Relaxed structures from a DFT study of interstitial H in amorphous Sn-Zn oxide (Sn:Zn = 1:2)

They can include metastable forms and reference structures, such as a clean host or a free molecule. Learned potentials proposed many of the starting structures, and made any amorphous part.

A periodic cell (HO88Sn22Zn44, charge -1), relaxed in r2SCAN:
155
Lattice="12.4159 0 0 0 12.4159 0 0 0 12.4159" pbc="T T T"
Zn 4.812 5.738 0.022
O 6.711 5.704 0.023
O 1.947 6.236 0.043
O 7.101 11.881 0.02
Sn 2.295 4.242 0.097
Sn 4.993 8.834 0.142
Zn 8.871 8.601 0.21
O 2.974 8.999 0.257
O 0.806 10.676 0.531
O 2.658 2.271 0.589
O 9.163 4.027 0.645
Sn 5.144 12.011 0.718
O 10.495 11.57 0.882
O 3.111 11.799 0.853
O 0.198 7.984 1.098
Zn 4.604 2.589 1.233
Zn 8.574 11.868 1.301
O 8.974 1.354 1.36
Sn 11.229 4.051 1.374
O 3.939 4.426 1.445
Zn 11.561 9.986 1.356
Zn 7.516 4.88 1.468
O 4.46 7.293 1.516
Sn 2.24 7.595 1.535
Zn 11.164 0.869 1.578
O 0.82 3.939 1.596
O 5.47 10.221 1.698
O 9.923 8.796 1.834
O 5.058 1.01 2.21
Zn 1.54 2.18 2.212
Zn 11.188 7.264 2.181
Sn 1.869 10.96 2.191
O 10.442 5.546 2.402
O 0.479 0.616 2.506
O 7.034 3.401 2.633
O 10.86 2.593 2.798
O 2.565 9.17 2.8
Zn 8.788 2.502 2.956
O 2.044 6.314 3.101
O 8.321 11.21 3.1
Zn 3.102 4.643 3.193
O 7.136 6.166 3.225
Zn 5.252 6.76 3.161
O 0.072 10.511 3.188
Zn 6.438 10.497 3.391
Zn 9.251 9.452 3.545
Zn 3.898 0.827 3.768
O 2.75 2.764 3.751
O 2.457 11.88 3.873
O 4.841 4.985 4.144
O 11.653 7.267 4.079
Sn 6.849 4.434 4.344
Zn 10.265 5.551 4.398
O 7.472 9.113 4.383
O 5.462 11.906 4.435
Zn 11.667 2.753 4.532
Zn 3.195 8.767 4.518
Zn 12.254 9.102 4.484
Sn 0.503 12.224 4.453
O 8.902 4.068 4.604
Zn 9.2 12.014 4.59
O 8.548 1.38 4.677
Sn 0.856 6.307 4.845
Zn 7.6 7.266 4.781
Zn 6.646 0.981 4.882
O 12.07 4.644 4.862
O 4.687 7.567 5.042
O 11.007 12.293 5.043
O 1.459 8.201 5.248
O 0.731 1.639 5.342
O 10.399 9.46 5.258
O 2.408 5.157 5.487
O 6.717 2.879 5.636
O 9.198 6.656 5.709
O 3.64 1.131 5.816
Sn 2.453 2.864 5.782
O 0.569 10.873 6.013
Sn 4.381 5.614 6.054
O 6.542 5.626 6.069
O 3.59 9.891 6.116
Sn 8.821 2.769 6.216
Zn 7.847 9.724 6.266
Sn 4.637 11.741 6.347
O 10.834 2.75 6.384
Zn 10.589 7.849 6.65
O 4.061 3.724 6.75
Sn 10.97 10.933 6.683
O 8.874 11.302 6.656
O 6.162 0.629 6.822
O 12.172 6.449 6.759
Zn 1.698 9.496 6.771
O 6.077 10.368 6.797
Sn 5.133 8.592 6.946
Zn 11.855 4.387 6.953
O 7.108 8.03 7.047
Zn 5.425 2.411 7.105
Zn 12.312 1.646 7.308
O 1.235 3.286 7.356
O 8.717 4.334 7.54
Sn 8.071 6.286 7.503
O 4.296 6.835 7.635
O 11.451 9.356 7.832
O 11.259 0.037 7.919
Zn 7.587 12.29 7.882
H 1.264 0.515 8.003
O 8.527 1.783 8.063
O 1.732 8.129 8.089
O 3.989 11.815 8.219
O 9.593 7.316 8.287
Zn 2.73 0.688 8.649
Sn 0.447 6.637 8.628
O 6.064 3.081 8.781
O 4.672 9.046 8.85
O 11.936 4.855 8.915
Zn 10.064 1.047 9.051
Zn 2.129 3.896 9.088
Sn 7.896 3.61 9.272
O 11.822 1.969 9.431
O 7.363 5.651 9.362
O 2.183 5.936 9.396
Zn 0.226 9.492 9.442
O 3.267 2.327 9.464
Sn 3.307 7.705 9.496
Zn 5.033 10.841 9.492
Zn 0.329 0.215 9.639
O 6.853 11.685 9.608
Zn 9.951 8.183 9.929
Zn 4.795 3.404 10.058
O 11.987 7.65 10.151
O 2.087 9.289 10.207
O 9.659 3.729 10.389
O 12.134 11.038 10.411
Sn 11.752 3.624 10.535
O 2.156 12.367 10.556
O 9.472 0.594 10.827
Zn 6.659 0.79 10.841
O 1.271 3.63 10.888
Zn 7.063 6.859 10.943
O 7.436 2.555 11.009
O 9.381 9.78 11.019
Zn 7.566 10.491 11.011
O 4.644 7.37 11.056
Zn 3.066 1.465 11.312
O 3.93 4.441 11.277
Zn 10.517 11.375 11.329
O 9.073 7.128 11.375
O 4.608 10.642 11.442
Sn 2.339 10.662 11.607
Zn 9.481 5.369 11.653
O 4.991 1.204 11.844
Zn 0.149 6.874 11.859
O 6.923 8.761 11.916
Sn 9.175 2.231 11.994
O 11.489 5.174 11.976
O 11.24 2.464 12.355

A periodic cell (HO88Sn22Zn44, charge -1), relaxed in HSE06:
155
Lattice="12.4159 0 0 0 12.4159 0 0 0 12.4159" pbc="T T T"
Zn 4.787 5.74 0.015
O 6.684 5.696 0.03
O 7.09 11.877 0.033
Sn 2.289 4.23 0.103
O 1.964 6.221 0.05
Sn 4.981 8.831 0.145
Zn 8.873 8.6 0.209
O 2.974 9.007 0.29
O 0.819 10.671 0.537
O 2.639 2.263 0.585
O 9.168 4.041 0.627
Sn 5.137 12.001 0.714
O 10.486 11.59 0.868
O 3.115 11.774 0.861
O 0.224 7.963 1.097
Zn 4.575 2.568 1.224
O 8.974 1.381 1.342
Zn 8.572 11.898 1.314
Sn 11.225 4.062 1.363
O 3.916 4.408 1.45
Zn 11.554 10.024 1.366
Zn 7.517 4.879 1.465
O 4.456 7.293 1.512
Sn 2.244 7.576 1.535
Zn 11.153 0.89 1.565
O 0.807 3.936 1.576
O 5.469 10.22 1.69
O 9.936 8.807 1.832
O 5.047 0.99 2.199
Zn 1.526 2.181 2.214
Zn 11.205 7.283 2.192
Sn 1.889 10.903 2.188
O 10.462 5.556 2.39
O 0.435 0.646 2.526
O 7.047 3.417 2.653
O 10.849 2.63 2.792
O 2.571 9.138 2.809
Zn 8.793 2.514 2.96
O 2.04 6.311 3.102
O 8.329 11.225 3.111
Zn 3.104 4.638 3.207
O 7.139 6.169 3.243
Zn 5.258 6.749 3.152
O 0.09 10.503 3.178
Zn 6.447 10.508 3.385
Zn 9.253 9.462 3.544
Zn 3.893 0.794 3.764
O 2.738 2.76 3.76
O 2.434 11.876 3.837
O 4.851 4.985 4.148
O 11.669 7.269 4.09
Sn 6.858 4.445 4.354
Zn 10.271 5.562 4.393
O 7.478 9.119 4.379
O 5.47 11.911 4.45
Sn 0.494 12.221 4.428
Zn 11.674 2.765 4.528
Zn 3.2 8.74 4.529
Zn 12.264 9.11 4.502
O 8.9 4.084 4.62
Zn 9.189 12.026 4.623
O 8.552 1.397 4.692
Sn 0.864 6.307 4.846
Zn 7.577 7.274 4.805
Zn 6.647 0.998 4.901
O 12.078 4.657 4.869
O 4.704 7.564 5.04
O 11.012 12.272 5.035
O 0.732 1.625 5.332
O 1.466 8.188 5.26
O 10.403 9.467 5.258
O 2.415 5.166 5.482
O 6.733 2.893 5.64
O 9.19 6.661 5.717
O 3.625 1.103 5.807
Sn 2.463 2.837 5.775
Sn 4.379 5.611 6.044
O 0.565 10.868 5.986
O 6.536 5.62 6.076
O 3.604 9.89 6.111
Sn 8.828 2.787 6.215
Zn 7.837 9.725 6.263
Sn 4.646 11.739 6.35
O 10.832 2.761 6.381
O 4.064 3.715 6.712
Zn 10.588 7.852 6.658
Sn 10.976 10.935 6.674
O 8.876 11.298 6.659
O 6.152 0.635 6.83
O 12.189 6.451 6.771
Zn 1.711 9.501 6.762
O 6.068 10.358 6.804
Sn 5.126 8.585 6.941
Zn 11.884 4.384 6.951
O 7.09 8.017 7.033
Zn 5.45 2.438 7.114
Zn 12.313 1.633 7.284
O 1.256 3.266 7.339
O 8.709 4.342 7.539
Sn 8.07 6.288 7.5
O 4.273 6.841 7.606
O 11.447 9.37 7.823
O 11.252 0.041 7.901
Zn 7.582 12.293 7.883
H 1.263 0.484 8.013
O 8.527 1.802 8.052
O 1.712 8.163 8.12
O 3.987 11.8 8.207
O 9.566 7.335 8.283
Sn 0.459 6.641 8.627
Zn 2.743 0.675 8.662
O 6.07 3.115 8.788
O 4.663 9.032 8.838
O 11.976 4.849 8.918
Zn 10.073 1.074 9.039
Zn 2.119 3.89 9.091
Sn 7.902 3.617 9.264
O 11.832 1.972 9.432
O 7.383 5.651 9.358
O 2.193 5.959 9.383
O 3.264 2.321 9.47
Sn 3.295 7.721 9.5
Zn 0.225 9.485 9.451
Zn 5.032 10.829 9.484
Zn 0.324 0.205 9.636
O 6.849 11.681 9.613
Zn 9.945 8.18 9.933
Zn 4.796 3.378 10.077
O 11.99 7.636 10.141
O 2.093 9.279 10.241
O 9.669 3.73 10.37
O 12.113 11.035 10.402
Sn 11.758 3.622 10.531
O 2.157 12.344 10.565
O 9.472 0.62 10.818
Zn 6.679 0.782 10.865
O 1.267 3.639 10.894
O 7.453 2.559 10.993
Zn 7.072 6.845 10.962
O 9.362 9.78 11.024
Zn 7.545 10.481 11.023
O 4.608 7.387 11.059
Zn 3.056 1.45 11.315
O 3.921 4.418 11.293
Zn 10.494 11.382 11.315
O 9.069 7.125 11.38
O 4.604 10.63 11.446
Zn 9.509 5.37 11.629
Sn 2.348 10.655 11.621
O 4.987 1.188 11.844
Zn 0.169 6.866 11.857
O 6.903 8.752 11.928
Sn 9.183 2.25 11.982
O 11.498 5.168 11.963
O 11.233 2.483 12.345

A periodic cell (O88Sn22Zn44), relaxed in r2SCAN:
154
Lattice="12.4159 0 0 0 12.4159 0 0 0 12.4159" pbc="T T T"
O 6.724 5.679 0.038
O 1.97 6.216 0.084
Sn 2.369 4.222 0.172
Zn 8.885 8.596 0.236
Sn 4.983 8.866 0.164
O 2.959 9.014 0.26
O 0.811 10.705 0.518
Sn 5.137 12.092 0.63
O 2.726 2.296 0.708
O 9.157 4.039 0.705
O 3.1 11.852 0.781
O 10.485 11.609 0.903
O 0.211 7.991 1.107
Zn 8.555 11.889 1.312
O 8.903 1.383 1.383
Sn 11.252 4.056 1.415
Zn 11.566 10.016 1.359
Zn 7.567 4.971 1.536
O 4.469 7.328 1.53
Sn 2.248 7.598 1.548
Zn 11.172 0.888 1.605
O 3.976 4.518 1.56
O 0.84 3.95 1.665
O 5.444 10.31 1.67
Zn 4.976 2.899 1.784
O 9.946 8.814 1.848
O 5.086 1.046 2.157
Zn 11.207 7.276 2.198
Sn 1.895 10.965 2.164
Zn 1.576 2.18 2.262
O 10.443 5.56 2.42
O 0.483 0.635 2.526
O 6.862 3.414 2.628
O 10.842 2.589 2.818
O 2.576 9.181 2.798
Zn 8.746 2.505 2.978
O 2.035 6.355 3.15
O 8.333 11.23 3.111
Zn 5.225 6.723 3.165
O 0.093 10.524 3.188
Zn 3.023 4.668 3.274
O 7.133 6.143 3.251
Zn 6.44 10.534 3.357
Zn 9.259 9.468 3.552
Zn 3.921 0.814 3.746
O 2.812 2.748 3.793
O 2.484 11.886 3.837
O 11.639 7.27 4.105
O 4.823 4.965 4.185
Sn 6.818 4.435 4.399
Zn 10.253 5.547 4.404
O 7.472 9.135 4.369
O 5.465 11.939 4.441
Sn 0.532 12.225 4.45
Zn 11.676 2.756 4.537
Zn 3.184 8.731 4.51
Zn 12.257 9.108 4.469
O 8.861 4.029 4.556
Zn 9.243 12.028 4.581
O 8.527 1.369 4.706
Zn 7.6 7.29 4.792
O 12.053 4.646 4.899
Sn 0.839 6.318 4.886
Zn 6.636 0.972 4.979
O 4.68 7.537 5.045
O 11.034 12.309 5.074
O 1.442 8.216 5.264
O 10.419 9.48 5.277
O 0.734 1.642 5.351
O 2.382 5.133 5.52
O 6.711 2.87 5.694
O 9.196 6.632 5.71
O 3.582 1.059 5.842
Sn 2.47 2.816 5.826
O 0.627 10.917 6.037
Sn 4.362 5.595 6.088
O 6.532 5.61 6.108
O 3.608 9.859 6.086
Sn 8.815 2.765 6.233
Zn 7.867 9.757 6.254
Sn 4.599 11.715 6.332
O 10.823 2.769 6.394
Zn 10.595 7.865 6.645
Sn 11.03 10.957 6.701
O 8.926 11.317 6.695
O 4.065 3.698 6.771
O 12.17 6.452 6.788
Zn 1.714 9.495 6.792
O 6.08 10.378 6.785
O 6.079 0.627 6.92
Sn 5.151 8.578 6.917
Zn 11.849 4.399 6.981
O 7.128 8.032 6.985
Zn 5.462 2.461 7.224
Zn 12.292 1.699 7.306
O 1.276 3.164 7.441
Sn 8.079 6.294 7.51
O 8.698 4.324 7.557
O 4.315 6.825 7.648
O 11.505 9.372 7.833
Zn 7.594 12.274 7.866
O 11.449 0.058 7.962
O 8.544 1.754 8.067
O 1.783 8.088 8.074
O 3.819 11.607 8.184
O 9.596 7.349 8.279
Sn 0.472 6.638 8.648
O 4.734 9.002 8.839
Zn 3.223 0.711 8.895
O 6.033 3.08 8.923
O 11.956 4.85 8.934
Zn 10.105 1.062 9.035
Zn 2.245 3.934 9.205
Sn 7.876 3.639 9.312
O 7.392 5.68 9.377
O 2.201 5.93 9.431
O 11.858 1.976 9.483
Sn 3.339 7.692 9.486
Zn 0.212 9.501 9.468
Zn 5.07 10.781 9.465
O 3.28 2.355 9.6
O 6.875 11.605 9.571
Zn 0.241 0.264 9.875
Zn 9.959 8.158 9.952
O 12.003 7.644 10.168
O 2.09 9.3 10.169
O 9.661 3.725 10.421
Zn 4.961 3.021 10.505
O 12.083 11.014 10.47
O 2.102 12.387 10.498
Sn 11.779 3.65 10.577
O 9.452 0.623 10.814
Zn 6.813 0.724 10.787
O 1.289 3.628 10.971
Zn 7.067 6.862 10.973
O 9.37 9.762 11.036
Zn 7.544 10.43 11.013
O 7.417 2.559 11.062
O 4.642 7.386 11.075
O 3.971 4.397 11.325
O 9.078 7.124 11.4
O 4.589 10.63 11.407
Zn 10.445 11.374 11.356
O 4.971 1.092 11.541
Zn 2.937 1.419 11.497
Sn 2.34 10.649 11.58
Zn 9.48 5.368 11.7
Zn 0.177 6.861 11.881
Sn 9.174 2.255 12.026
O 11.489 5.179 12.011
O 6.919 8.75 11.957
O 11.237 2.467 12.391
Zn 4.822 5.765 12.412
O 7.109 11.886 12.408

A periodic cell (HO88Sn22Zn44, charge +1), relaxed in r2SCAN:
155
Lattice="12.4159 0 0 0 12.4159 0 0 0 12.4159" pbc="T T T"
O 6.684 5.694 0.022
O 2.003 6.215 0.104
Zn 8.96 8.629 0.194
Sn 4.989 8.903 0.179
Sn 2.403 4.238 0.301
O 2.974 9.187 0.474
O 0.836 10.78 0.503
O 9.174 4.085 0.661
Sn 5.214 12.092 0.689
O 2.914 2.33 0.772
O 10.492 11.639 0.854
O 3.163 11.907 0.878
O 0.265 8.006 1.106
O 8.879 1.399 1.339
Zn 8.579 11.882 1.303
Sn 11.282 4.06 1.41
O 4.417 7.32 1.437
Zn 11.585 10.088 1.36
Zn 7.543 4.876 1.472
Zn 11.161 0.931 1.562
Sn 2.268 7.573 1.591
O 0.871 3.893 1.697
O 4.04 4.581 1.673
O 5.469 10.287 1.691
Zn 4.883 2.817 1.804
O 9.979 8.839 1.833
O 5.184 0.989 2.247
Zn 11.262 7.34 2.228
Sn 1.987 10.8 2.15
Zn 1.647 2.089 2.255
O 10.503 5.611 2.36
O 0.423 0.674 2.49
O 6.814 3.383 2.622
Zn 5.171 6.101 2.637
O 10.795 2.636 2.803
Zn 8.708 2.495 2.95
O 2.548 9.06 2.952
O 0.123 10.484 3.146
O 8.329 11.147 3.057
O 7.051 6.048 3.191
O 1.965 6.293 3.178
Zn 2.921 4.618 3.39
Zn 6.438 10.486 3.387
Zn 9.22 9.386 3.545
Zn 3.973 0.639 3.722
O 2.822 2.721 3.782
O 2.44 11.839 3.793
O 11.62 7.342 4.156
O 4.768 4.934 4.257
Zn 10.107 5.548 4.283
Sn 6.775 4.393 4.414
O 7.459 9.101 4.403
Sn 0.489 12.224 4.351
Zn 11.673 2.812 4.511
O 8.818 4.002 4.527
Zn 12.366 9.138 4.515
O 5.512 11.837 4.513
Zn 9.163 12.036 4.488
Zn 3.258 8.594 4.613
O 8.467 1.366 4.666
Zn 7.182 7.26 4.766
O 11.872 4.706 4.925
Sn 0.767 6.274 4.928
O 10.979 12.291 4.938
Zn 6.582 0.964 5.014
O 0.696 1.661 5.23
O 4.755 7.538 5.254
O 10.433 9.457 5.336
O 1.483 8.125 5.371
O 9.007 6.649 5.546
O 2.29 5.077 5.619
O 3.646 0.975 5.69
O 6.715 2.875 5.748
Sn 2.524 2.659 5.816
O 0.506 10.838 5.985
O 6.51 5.609 6.135
Sn 8.799 2.731 6.198
Sn 4.316 5.602 6.157
O 3.585 9.879 6.15
Zn 10.469 7.755 6.334
Zn 7.807 9.738 6.26
O 10.811 2.75 6.387
Sn 4.587 11.721 6.408
Sn 10.906 11.036 6.603
O 8.822 11.36 6.58
O 4.063 3.664 6.757
O 12.049 6.485 6.805
Zn 1.735 9.531 6.784
O 6.063 10.407 6.914
O 6.056 0.675 6.963
Zn 11.191 4.599 7.019
Sn 5.126 8.599 7.034
O 7.096 8.069 7.126
Zn 12.292 1.653 7.242
Zn 5.494 2.504 7.336
Sn 8.085 6.332 7.449
O 8.929 4.409 7.481
O 1.674 2.256 7.603
O 11.28 0.126 7.844
O 4.22 6.845 7.761
Zn 7.526 12.207 7.849
O 8.512 1.851 8.081
O 9.692 7.353 8.117
O 1.525 8.269 8.23
O 11.09 9.786 8.235
O 3.745 11.867 8.228
Zn 2.854 1.05 8.61
Sn 0.416 6.583 8.641
O 6.084 3.389 8.893
O 11.994 4.758 8.864
O 4.584 9.15 8.871
H 11.112 10.491 8.937
Zn 10.078 1.084 9.024
Sn 7.986 3.688 9.247
O 7.556 5.738 9.357
O 11.846 1.927 9.533
O 2.177 6.016 9.469
Sn 3.271 7.784 9.513
Zn 4.951 10.976 9.464
O 6.848 11.608 9.578
O 3.553 2.405 9.712
Zn 2.769 4.159 9.697
Zn 0.357 9.414 9.671
Zn 9.948 8.206 9.812
Zn 0.284 0.318 10.039
O 11.984 7.604 10.176
O 11.963 11.041 10.322
O 9.727 3.735 10.402
O 2.146 9.309 10.376
O 2.117 0.063 10.576
Zn 5.251 2.991 10.623
Sn 11.878 3.619 10.567
Zn 6.959 0.682 10.84
O 9.367 0.652 10.792
O 7.418 2.615 11.006
Zn 7.217 6.852 10.992
O 9.344 9.771 10.97
Zn 7.487 10.367 10.964
O 1.373 3.613 11.062
O 4.538 7.494 11.078
Zn 10.373 11.399 11.335
O 3.997 4.383 11.354
O 9.18 7.156 11.358
O 4.61 10.687 11.434
Zn 3.123 1.493 11.466
Sn 2.442 10.777 11.648
O 5.129 1.141 11.677
Zn 9.594 5.399 11.654
Zn 0.196 6.866 11.902
O 6.918 8.705 11.938
Sn 9.182 2.306 12.002
O 11.567 5.154 11.992
Zn 4.807 5.883 12.199
O 11.248 2.47 12.388
O 7.151 11.805 12.411

A periodic cell (HO88Sn22Zn44, charge +1), relaxed in HSE06:
155
Lattice="12.4159 0 0 0 12.4159 0 0 0 12.4159" pbc="T T T"
O 6.649 5.695 0.037
O 7.148 11.807 0.006
O 2.023 6.196 0.12
Zn 8.951 8.617 0.192
Sn 4.981 8.897 0.179
Sn 2.398 4.224 0.327
O 2.974 9.17 0.464
O 0.85 10.764 0.5
O 9.172 4.094 0.647
Sn 5.213 12.078 0.678
O 2.898 2.322 0.787
O 10.486 11.653 0.837
O 3.172 11.873 0.884
O 0.288 7.982 1.103
O 8.892 1.423 1.329
Zn 8.58 11.908 1.315
Sn 11.275 4.067 1.399
O 4.413 7.317 1.429
Zn 11.575 10.116 1.36
Zn 11.146 0.952 1.549
Zn 7.536 4.868 1.464
Sn 2.273 7.562 1.591
O 0.853 3.892 1.688
O 4.014 4.567 1.699
O 5.473 10.281 1.676
Zn 4.865 2.805 1.824
O 9.988 8.84 1.825
Sn 1.986 10.769 2.14
O 5.177 0.967 2.232
Zn 11.278 7.346 2.231
Zn 1.628 2.096 2.274
O 10.52 5.612 2.353
O 0.391 0.687 2.496
O 6.808 3.388 2.638
Zn 5.175 6.085 2.619
O 10.792 2.669 2.801
O 2.577 9.054 2.934
Zn 8.712 2.507 2.958
O 0.13 10.475 3.134
O 8.341 11.155 3.065
O 7.047 6.044 3.195
O 1.947 6.308 3.177
Zn 2.917 4.642 3.43
Zn 6.454 10.478 3.372
Zn 9.224 9.392 3.536
Zn 3.997 0.545 3.704
O 2.784 2.748 3.804
O 2.411 11.834 3.758
O 11.621 7.34 4.162
O 4.777 4.944 4.264
Zn 10.122 5.553 4.282
Sn 0.471 12.214 4.328
Sn 6.774 4.404 4.419
O 7.47 9.093 4.393
Zn 11.684 2.835 4.508
O 8.811 4.016 4.535
Zn 12.346 9.149 4.526
O 5.538 11.821 4.522
Zn 9.14 12.041 4.527
Zn 3.249 8.602 4.619
O 8.473 1.384 4.681
Zn 7.191 7.255 4.771
Sn 0.774 6.303 4.937
O 10.976 12.263 4.925
Zn 6.587 0.974 5.027
O 11.894 4.726 4.951
O 0.69 1.639 5.212
O 4.745 7.543 5.266
O 10.433 9.457 5.347
O 1.469 8.155 5.364
O 2.308 5.16 5.626
O 9.007 6.642 5.561
O 3.666 0.936 5.654
O 6.728 2.889 5.745
Sn 2.543 2.592 5.804
O 0.501 10.853 5.973
O 6.503 5.606 6.138
Sn 8.803 2.754 6.197
Sn 4.306 5.609 6.151
O 3.596 9.888 6.154
Zn 7.802 9.726 6.253
O 10.809 2.766 6.382
Zn 10.461 7.754 6.354
Sn 4.609 11.711 6.414
Sn 10.909 11.039 6.597
O 8.823 11.349 6.58
O 4.047 3.654 6.713
O 12.063 6.506 6.824
Zn 1.738 9.546 6.781
O 6.064 10.394 6.92
O 6.058 0.677 6.957
Zn 11.229 4.603 7.02
Sn 5.123 8.59 7.03
O 7.082 8.053 7.113
Zn 12.292 1.625 7.196
Zn 5.504 2.53 7.319
Sn 8.075 6.326 7.449
O 8.911 4.412 7.484
O 1.684 2.201 7.567
O 11.262 0.133 7.827
O 4.223 6.842 7.757
Zn 7.52 12.199 7.848
O 8.521 1.872 8.07
O 9.657 7.363 8.124
O 1.538 8.275 8.235
O 11.112 9.798 8.214
O 3.769 11.877 8.22
Zn 2.866 1.045 8.629
Sn 0.433 6.595 8.645
O 6.092 3.365 8.899
O 12.021 4.768 8.873
O 4.583 9.143 8.856
H 11.142 10.494 8.92
Zn 10.091 1.114 9.02
Sn 7.986 3.683 9.238
O 7.55 5.721 9.349
O 2.184 6.041 9.474
Sn 3.27 7.798 9.503
Zn 4.958 10.967 9.46
O 11.862 1.928 9.551
O 6.852 11.608 9.583
O 3.532 2.412 9.73
Zn 2.762 4.176 9.743
Zn 0.358 9.415 9.692
Zn 9.939 8.195 9.823
Zn 0.287 0.315 10.075
O 11.995 7.599 10.172
O 11.94 11.045 10.305
O 9.732 3.732 10.385
O 2.159 9.326 10.366
O 2.122 0.047 10.596
Zn 5.243 2.985 10.619
Sn 11.882 3.621 10.564
O 9.368 0.674 10.789
Zn 6.971 0.681 10.852
O 7.434 2.621 11.001
Zn 7.203 6.833 11.003
O 9.33 9.763 10.976
Zn 7.475 10.362 10.976
O 1.361 3.631 11.087
O 4.523 7.507 11.068
Zn 10.347 11.4 11.319
O 3.989 4.365 11.385
O 9.159 7.144 11.357
O 4.612 10.676 11.438
Zn 3.125 1.488 11.48
Zn 9.608 5.392 11.631
O 5.13 1.129 11.68
Sn 2.457 10.767 11.656
Zn 0.22 6.847 11.901
O 6.898 8.7 11.945
Sn 9.187 2.321 11.993
O 11.567 5.148 11.982
Zn 4.773 5.896 12.189
O 11.237 2.488 12.382

A periodic cell (HO88Sn22Zn44, charge +1), relaxed in r2SCAN:
155
Lattice="12.4159 0 0 0 12.4159 0 0 0 12.4159" pbc="T T T"
O 6.644 5.723 0.056
O 1.963 6.213 0.109
Zn 8.877 8.624 0.237
Sn 4.935 8.918 0.161
Sn 2.392 4.235 0.296
O 0.793 10.875 0.436
H 0.445 11.782 0.448
O 2.835 9.275 0.476
O 9.155 4.064 0.642
Sn 5.188 12.116 0.624
O 3.117 11.918 0.734
O 2.926 2.329 0.753
O 10.514 11.605 0.84
O 0.241 8.059 1.081
O 8.909 1.373 1.319
Zn 8.573 11.855 1.287
Sn 11.273 4.06 1.391
O 4.372 7.353 1.418
Zn 11.5 10.021 1.437
Zn 7.565 4.903 1.471
Zn 11.048 0.961 1.596
Sn 2.233 7.54 1.604
O 0.859 3.879 1.685
O 4.031 4.61 1.66
O 5.378 10.317 1.667
Zn 4.876 2.848 1.797
O 9.924 8.801 1.852
Sn 2.147 10.702 2.076
O 5.187 1.003 2.176
Zn 1.646 2.081 2.233
Zn 11.238 7.298 2.169
O 10.457 5.59 2.343
O 0.382 0.676 2.383
O 6.827 3.391 2.613
Zn 5.184 6.146 2.62
O 10.764 2.651 2.794
Zn 8.693 2.501 2.935
O 2.65 9.002 2.952
O 0.239 10.439 3.033
O 8.329 11.157 3.056
O 7.064 6.072 3.177
O 1.937 6.266 3.165
Zn 2.941 4.626 3.398
Zn 6.435 10.49 3.354
Zn 9.219 9.386 3.585
O 2.485 11.881 3.636
Zn 4.017 0.668 3.69
O 2.866 2.711 3.734
O 11.634 7.3 4.076
O 4.786 4.955 4.239
Sn 0.528 12.219 4.242
Zn 10.142 5.627 4.317
Sn 6.785 4.409 4.403
O 7.427 9.107 4.397
Zn 12.331 9.115 4.429
Zn 11.669 2.821 4.486
O 8.83 4.045 4.531
O 5.521 11.841 4.48
Zn 9.203 12.013 4.514
O 8.496 1.359 4.651
Zn 3.224 8.596 4.677
Zn 7.297 7.253 4.773
O 11.875 4.696 4.921
Sn 0.755 6.268 4.931
O 11.029 12.286 4.91
Zn 6.614 0.948 4.999
O 0.719 1.67 5.133
O 10.458 9.492 5.204
O 4.705 7.516 5.289
O 1.422 8.144 5.322
O 2.303 5.073 5.596
O 9.097 6.737 5.617
O 3.645 0.95 5.651
O 6.729 2.871 5.72
Sn 2.536 2.645 5.771
O 0.624 10.93 5.862
O 6.552 5.624 6.111
Sn 8.808 2.748 6.172
Sn 4.335 5.594 6.161
O 3.563 9.872 6.179
Zn 7.813 9.741 6.259
O 10.819 2.734 6.371
Sn 4.583 11.702 6.38
Zn 10.584 7.939 6.562
Sn 11.041 10.988 6.583
O 8.908 11.313 6.61
O 4.082 3.638 6.707
O 12.044 6.46 6.803
Zn 1.613 9.508 6.786
O 6.077 0.652 6.931
O 6.061 10.398 6.902
Zn 11.204 4.59 7.019
Sn 5.127 8.578 7.039
O 7.103 8.074 7.12
Zn 12.297 1.625 7.151
Zn 5.506 2.48 7.305
O 1.67 2.223 7.543
O 8.943 4.413 7.479
Sn 8.117 6.354 7.457
O 11.612 9.432 7.721
O 4.316 6.776 7.812
Zn 7.566 12.2 7.814
O 11.384 0.061 7.878
O 8.527 1.837 8.047
O 1.717 8.088 8.091
O 9.655 7.395 8.222
O 3.783 11.885 8.216
Zn 2.854 1.051 8.576
Sn 0.444 6.588 8.627
O 6.093 3.368 8.862
O 12.002 4.766 8.865
O 4.61 9.123 8.884
Zn 10.09 1.078 8.975
Sn 7.989 3.684 9.226
O 7.558 5.728 9.363
Zn 5.01 10.961 9.39
O 11.821 1.954 9.469
O 2.16 5.991 9.54
Sn 3.249 7.769 9.471
Zn 0.143 9.514 9.458
O 6.887 11.587 9.547
O 3.544 2.425 9.667
Zn 2.763 4.164 9.694
Zn 0.223 0.27 9.81
Zn 9.946 8.15 9.929
O 11.983 7.627 10.137
O 2.003 9.318 10.242
O 9.721 3.732 10.385
O 12.015 11.052 10.433
O 2.071 0.106 10.487
Sn 11.886 3.611 10.548
Zn 5.242 2.979 10.586
O 9.357 0.643 10.756
Zn 6.977 0.668 10.797
Zn 7.476 10.342 10.945
O 7.412 2.604 10.987
Zn 7.218 6.818 11.002
O 9.328 9.741 11.003
O 1.376 3.565 11.069
O 4.418 7.523 11.117
Zn 10.352 11.384 11.285
Zn 3.077 1.526 11.417
O 3.996 4.37 11.353
O 9.155 7.129 11.441
O 4.586 10.647 11.367
Sn 2.452 10.786 11.452
O 5.105 1.104 11.574
Zn 9.605 5.369 11.636
Zn 0.197 6.9 11.852
O 6.873 8.698 11.935
Sn 9.181 2.297 11.97
O 11.575 5.16 11.975
Zn 4.776 5.891 12.182
O 11.236 2.475 12.363
O 7.135 11.792 12.392
